{"formula": "La5 Mg2 Ru3", "sg": "I213, #199", "case": "99Ru Mössbauer spectrum", "xc": "DFT-r2SCAN", "Ru Mössbauer shift δ (w.r.t. Ru metal) [mm/s]": 0.09, "Ru quadrupole coupling constant [mm/s]": -1.10, "electric field gradient (EFG) V_zz at ruthenium nuclei [×10²¹ V/m²]": -14.1, "EFG asymmetry parameter η at the Ru site": 0.51}
{"formula": "Pd2 Pt2 Ru1", "sg": "R-3m, #166", "case": "99Ru Mössbauer spectrum", "xc": "DFT-r2SCAN", "Ru Mössbauer shift δ (w.r.t. Ru metal) [mm/s]": -0.22, "Ru quadrupole coupling constant [mm/s]": 0.18, "electric field gradient (EFG) V_zz at ruthenium nuclei [×10²¹ V/m²]": 2.35, "EFG asymmetry parameter η at the Ru site": 0.00}
{"formula": "In8 La2 Ru1", "sg": "P4/mmm, #123", "case": "99Ru Mössbauer spectrum", "xc": "DFT-r2SCAN", "Ru Mössbauer shift δ (w.r.t. Ru metal) [mm/s]": -0.60, "Ru quadrupole coupling constant [mm/s]": -0.11, "electric field gradient (EFG) V_zz at ruthenium nuclei [×10²¹ V/m²]": -1.43, "EFG asymmetry parameter η at the Ru site": 0.00}
{"formula": "In2 Mg1 Ru1", "sg": "Cmcm, #63", "case": "99Ru Mössbauer spectrum", "xc": "DFT-r2SCAN", "Ru Mössbauer shift δ (w.r.t. Ru metal) [mm/s]": -0.58, "Ru quadrupole coupling constant [mm/s]": 0.17, "electric field gradient (EFG) V_zz at ruthenium nuclei [×10²¹ V/m²]": 2.25, "EFG asymmetry parameter η at the Ru site": 0.42}
{"formula": "SrRu2GeN", "sg": "Cmcm", "case": "99Ru Mössbauer spectrum", "xc": "DFT-r2SCAN", "Ru Mössbauer shift δ (w.r.t. Ru metal) [mm/s]": -0.32, "Ru quadrupole coupling constant [mm/s]": 0.68, "electric field gradient (EFG) V_zz at ruthenium nuclei [×10²¹ V/m²]": 8.73, "EFG asymmetry parameter η at the Ru site": 0.87}
{"formula": "Br6 K2 Ru1", "sg": "C2/m, #12", "case": "99Ru Mössbauer spectrum", "xc": "r2SCAN+rVV10", "Ru Mössbauer shift δ (w.r.t. Ru metal) [mm/s]": -0.47, "Ru quadrupole coupling constant [mm/s]": 1.51, "electric field gradient (EFG) V_zz at ruthenium nuclei [×10²¹ V/m²]": 19.5, "EFG asymmetry parameter η at the Ru site": 0.23}
{"formula": "H7 Rb3 Ru1", "sg": "Fmm2, #42", "case": "99Ru Mössbauer spectrum", "xc": "DFT-r2SCAN", "Ru Mössbauer shift δ (w.r.t. Ru metal) [mm/s]": -0.12, "Ru quadrupole coupling constant [mm/s]": -0.75, "electric field gradient (EFG) V_zz at ruthenium nuclei [×10²¹ V/m²]": -9.63, "EFG asymmetry parameter η at the Ru site": 0.06}
{"formula": "B1 P2 Ru3 Sc3", "sg": "P-62m, #189", "case": "99Ru Mössbauer spectrum", "xc": "DFT-r2SCAN", "Ru Mössbauer shift δ (w.r.t. Ru metal) [mm/s]": -0.30, "Ru quadrupole coupling constant [mm/s]": 0.41, "electric field gradient (EFG) V_zz at ruthenium nuclei [×10²¹ V/m²]": 5.31, "EFG asymmetry parameter η at the Ru site": 0.70}
{"formula": "Ga2 Ru1 Sc6", "sg": "P-62m, #189", "case": "99Ru Mössbauer spectrum", "xc": "DFT-r2SCAN", "Ru Mössbauer shift δ (w.r.t. Ru metal) [mm/s]": 0.32, "Ru quadrupole coupling constant [mm/s]": 0.72, "electric field gradient (EFG) V_zz at ruthenium nuclei [×10²¹ V/m²]": 9.24, "EFG asymmetry parameter η at the Ru site": 0.00}
{"formula": "ScRuIrIn", "sg": "Pmmm", "case": "99Ru Mössbauer spectrum", "xc": "DFT-r2SCAN", "Ru Mössbauer shift δ (w.r.t. Ru metal) [mm/s]": -0.54, "Ru quadrupole coupling constant [mm/s]": 0.25, "electric field gradient (EFG) V_zz at ruthenium nuclei [×10²¹ V/m²]": 3.21, "EFG asymmetry parameter η at the Ru site": 0.46}
{"formula": "K3 O3 Ru1", "sg": "Cmcm, #63", "case": "99Ru Mössbauer spectrum", "xc": "DFT-r2SCAN", "Ru Mössbauer shift δ (w.r.t. Ru metal) [mm/s]": 0.23, "Ru quadrupole coupling constant [mm/s]": -1.55, "electric field gradient (EFG) V_zz at ruthenium nuclei [×10²¹ V/m²]": -20.1, "EFG asymmetry parameter η at the Ru site": 0.41}
{"formula": "Co1 La6 Ru1", "sg": "R-3, #148", "case": "99Ru Mössbauer spectrum", "xc": "DFT-r2SCAN", "Ru Mössbauer shift δ (w.r.t. Ru metal) [mm/s]": 0.39, "Ru quadrupole coupling constant [mm/s]": 0.03, "electric field gradient (EFG) V_zz at ruthenium nuclei [×10²¹ V/m²]": 0.42, "EFG asymmetry parameter η at the Ru site": 0.00}
{"formula": "Al1 Ca2 O6 Ru1", "sg": "P4/mmm, #123", "case": "99Ru Mössbauer spectrum", "xc": "DFT-r2SCAN", "Ru Mössbauer shift δ (w.r.t. Ru metal) [mm/s]": 0.10, "Ru quadrupole coupling constant [mm/s]": 0.49, "electric field gradient (EFG) V_zz at ruthenium nuclei [×10²¹ V/m²]": 6.35, "EFG asymmetry parameter η at the Ru site": 0.00}
{"formula": "Dy2RuB6", "sg": "Pbam", "case": "99Ru Mössbauer spectrum", "xc": "DFT-r2SCAN", "Ru Mössbauer shift δ (w.r.t. Ru metal) [mm/s]": -0.24, "Ru quadrupole coupling constant [mm/s]": -0.24, "electric field gradient (EFG) V_zz at ruthenium nuclei [×10²¹ V/m²]": -3.14, "EFG asymmetry parameter η at the Ru site": 0.23}
{"formula": "Re1 Ru1 V4", "sg": "P4/mmm, #123", "case": "99Ru Mössbauer spectrum", "xc": "DFT-r2SCAN", "Ru Mössbauer shift δ (w.r.t. Ru metal) [mm/s]": 0.13, "Ru quadrupole coupling constant [mm/s]": -0.26, "electric field gradient (EFG) V_zz at ruthenium nuclei [×10²¹ V/m²]": -3.38, "EFG asymmetry parameter η at the Ru site": 0.00}
{"formula": "Mo1 Nb5 Ru2", "sg": "I4/mmm, #139", "case": "99Ru Mössbauer spectrum", "xc": "DFT-r2SCAN", "Ru Mössbauer shift δ (w.r.t. Ru metal) [mm/s]": 0.06, "Ru quadrupole coupling constant [mm/s]": 0.60, "electric field gradient (EFG) V_zz at ruthenium nuclei [×10²¹ V/m²]": 7.70, "EFG asymmetry parameter η at the Ru site": 0.36}